DFT results

According to AM05, SnTaSbO6 (C2, monoclinic) (remark: doubtful: it includes the strain energy of another functional's geometry) has a mixing enthalpy with respect to C2/c SnSb2O6 and C2/c SnTa2O6 of -13.39 meV atom⁻¹.
At the r²SCAN level, In4GaP5 (I-4, tetragonal) (-3% uniaxial strain along [100]) shows a wavenumber of the lowest-lying optical phonon at the Brillouin zone centre (negative if imaginary) of 79.94 cm-1.
According to GGA-PBEsol, Sn2SeS3 (R-3m, rhombohedral) (+2.4% biaxial strain in the (0001) plane) has a calculated direct band gap of 0.608 eV.
At the AK13 level, SrMgCdAs2O8 (R3) shows a calculated energy band gap of 4.10 eV.
According to HSE, rock-salt TaC (Fm-3m, cubic) (+0.75% shear strain between [001] and [110]) has a D(E) averaged from about 0.2 eV below to about 0.2 eV above EF of 0.257 states/eV per atom, a mean carrier speed at the Fermi energy of 11.66 10⁵ m/s, an energy difference ΔE with respect to the unstrained lattice of 0.397 meV atom⁻¹ and a shear stress τ of 1.577 GPa.
According to r²SCAN, Sr2IrGe (R3m, rhombohedral) has a density of 5.553 g/cc, a ⟨dNN⟩ of 2.852 angstrom, a lattice constant a of 4.276 angstrom, a cell parameter along the c axis of 24.93 angstrom and a mean bond length between the Ir site and its 3 nearest neighbours of 2.469 angstrom.
At the MACE-MPA-0 (machine-learned potential) level, LaCuN (P42/mmc, tetragonal) shows a single-crystal elastic constant C44 of 31.99 GPa, a Poisson's ratio νH in the Hill approximation of 0.308, a longitudinal sound speed in the polycrystalline material of 4.415 km s⁻¹, a transverse acoustic velocity vT in polycrystalline form of 2.325 km s⁻¹ and a θD from elastic constants of 301.4 K.
At the HSE06+D3(BJ) level, VClBr3 (Pmn21) (at 4 GPa) shows a maximum atom-resolved spin moment of 0.951 Bohr magnetons.
According to HSE, LaCuSnS3 (P21/m, monoclinic) (+2% biaxial strain in the (001) plane) has a calculated direct band gap of 2.317 eV.
At the PET-MAD-S 1.6 (machine-learned potential) level, MgAuZn (Pm) shows a wavenumber of the lowest-lying optical phonon at the Brillouin zone centre (negative if imaginary) of 49.40 cm-1.
At the r²SCAN level, GdGa3O6 (R3) (+2.4% uniaxial strain along [0001], other dimensions held) shows a wavenumber of the lowest-lying optical phonon at the Brillouin zone centre (negative if imaginary) of 124.6 cm-1.
At the GGA-PBEsol level, Mn2C (I4/mcm, tetragonal) shows a magnetic moment of 0.18 μ_B/atom.
According to MS-B86bl, HfZr3Pd2 (P4mm, tetragonal) (at 2 GPa) has a mean atomic volume of 19.5 A^3/atom.
At the HSE level, In3Ga2P4Sb (R3m, rhombohedral) shows a mean atomic volume of 25.2 A^3/atom.
According to HSE, W3Ta (P4/mmm, tetragonal) (on the lattice of W3Mo) has a calculated energy band gap of 0.00 eV.
According to HISS, KMnSe2 (I-4m2) (remark: doubtful: it relaxed to a cell whose proportions differ from the given one's by over 8%) has a calculated energy band gap of 0.00 eV.